Computed values

- gas-phase reaction MoOF3 → MoOF2 + F: CCSD(T)//PBE0-D3(BJ) enthalpy of bond dissociation at 298 K 440.4 kJ/mol
- the gas-phase reaction AsMe → As + Me: ωB97M-V//PBE0-D3(BJ) enthalpy of bond dissociation at 298 K 237.2 kJ/mol, Gibbs free energy of reaction at 298 K and 1 bar 203 kJ/mol, Gibbs free energy of reaction at 500 K and 1 bar 180 kJ/mol, Gibbs free energy of reaction at 700 K and 1 bar 156 kJ/mol
- gas-phase reaction GaCl2(OSiH3) → GaCl2 + OSiH3: ωB97M-V//PBE0-D3(BJ) (remark: not checked against measurements) enthalpy of bond dissociation at 298 K 421.8 kJ/mol, Gibbs free energy of reaction at 298 K and 1 bar 374 kJ/mol, Gibbs free energy of reaction at 500 K and 1 bar 338 kJ/mol, Gibbs free energy of reaction at 700 K and 1 bar 303 kJ/mol
- gas-phase reaction InMeF2 → InMeF + F: PBE0-D3(BJ) (remark: not checked against measurements) enthalpy of bond dissociation at 298 K 450.3 kJ/mol, entropy of reaction, ΔS_rxn (T = 298 K, P = 1 bar) 149 J/(mol K)
- the gas-phase reaction NbH5 → NbH4 + H: r2SCAN-D4//PBE0-D3(BJ) (remark: not checked against measurements) enthalpy of bond dissociation at 298 K 235.0 kJ/mol
- gas-phase reaction Mg(iPr)Cl → MgCl + iPr: ωB97M-V//PBE0-D3(BJ) (remark: not checked against measurements) enthalpy of bond dissociation at 298 K 220.4 kJ/mol, Gibbs free energy of reaction at 298 K and 1 bar 172 kJ/mol, Gibbs free energy of reaction at 500 K and 1 bar 139 kJ/mol, Gibbs free energy of reaction at 700 K and 1 bar 105 kJ/mol
- the gas-phase reaction CoCp(CO)(NMe3) → CoCp(NMe3) + CO: ωB97M(2)//PBE0-D3(BJ) (remark: this method missed its lab check; a ground state's spin is unsure) enthalpy of bond dissociation at 298 K 129.5 kJ/mol
- gas-phase reaction AsMe2Ph → AsMe2 + Ph: ωB97M(2)//PBE0-D3(BJ) (remark: not checked against measurements) enthalpy of bond dissociation at 298 K 326.3 kJ/mol
- gas-phase reaction BiCl2(NEt2) → BiCl2 + NEt2: r2SCAN-D4//PBE0-D3(BJ) (remark: not checked against measurements) enthalpy of bond dissociation at 298 K 168.8 kJ/mol
- gas-phase reaction B(NH2)2(NMe2) → B(NH2)(NMe2) + NH2: CCSD(T)//PBE0-D3(BJ) (remark: not checked against measurements) enthalpy of bond dissociation at 298 K 510.0 kJ/mol
- gas-phase reaction Ge(thd)2 → Ge(thd) + thd, thd: 2,2,6,6-tetramethyl-3,5-heptanedionato: r2SCAN-D4//PBE0-D3(BJ) (remark: not checked against measurements) enthalpy of bond dissociation at 298 K 348.8 kJ/mol
- gas-phase reaction BCl2 → BCl + Cl: ωB97M-V//PBE0-D3(BJ) (remark: not checked against measurements) enthalpy of bond dissociation at 298 K 330.9 kJ/mol, Gibbs free energy of reaction at 298 K and 1 bar 299 kJ/mol, Gibbs free energy of reaction at 500 K and 1 bar 276 kJ/mol, Gibbs free energy of reaction at 700 K and 1 bar 254 kJ/mol